Calculated properties

r2SCAN gives monoclinic lithium barium cobalt hydride (LiBaCoH6) (Cm, #8) a density of 3.26 g/cm³ and an energy above competing phases of 19 meV/atom.

rev-vdW-DF2 predicts that trigonal Tl2SnP2S6 (P-3, #147) has a density of 4.82 g/cm³.

r2SCAN predicts that orthorhombic holmium aluminum silicide (Ho2AlSi2) (Immm, #71) has a density of 6.89 g/cm³ and a states at Fermi level of 0.43 per eV per atom.

r2SCAN predicts that Li2ZnTeSe (R3m) has a density of 4.13 g/cm³, an energy above competing phases of 23 meV/atom and a cohesive energy of 2.95 eV/atom.

PBEsol predicts that tetragonal InGe3Si6 (I-4m2, #119) has a density of 3.80 g/cm³ and a states at Fermi level of 0.08 per eV per atom.

r2SCAN gives cubic intermetallic CuAu2Zn (Fm-3m, #225) a density of 14.46 g/cm³, an energy above competing phases of -6 meV/atom, a cohesive energy of 3.18 eV/atom and a states at Fermi level of 0.27 per eV per atom.

r2SCAN predicts that rhombohedral rubidium titanium bismuth telluride (RbTi3Bi3Te) (R-3m, #166) has a density of 7.30 g/cm³, a cohesive energy of 3.46 eV/atom and a states at Fermi level of 0.416 per eV per atom.

r2SCAN+D4 predicts that triclinic ZrNbO2Cl4 (P-1, #2) has a density of 3.48 g/cm³ and an energy above competing phases of 58 meV/atom.

r2SCAN predicts that tetragonal PaGeSb (P4/nmm, #129) has a density of 9.50 g/cm³, an energy above competing phases of 42 meV/atom, a cohesive energy of 4.78 eV/atom and a states at Fermi level of 0.53 per eV per atom.

r2SCAN gives hexagonal Zr3Mo3GeP2 (P-62m, #189) a density of 7.78 g/cm³, an energy above competing phases of 72 meV/atom, a cohesive energy of 5.82 eV/atom and a states at Fermi level of 0.61 per eV per atom.

r2SCAN+rVV10 gives tetragonal intermetallic Li2SnBi (P4/mmm, #123) a density of 6.40 g/cm³, an energy above competing phases of 51 meV/atom, a cohesive energy of 2.68 eV/atom and a states at Fermi level of 0.28 per eV per atom.

r2SCAN predicts that monoclinic rubidium silver palladium oxide (Rb3AgPdO4) (C2/m, #12) has a density of 5.06 g/cm³, an energy above competing phases of 15 meV/atom and a cohesive energy of 3.30 eV/atom.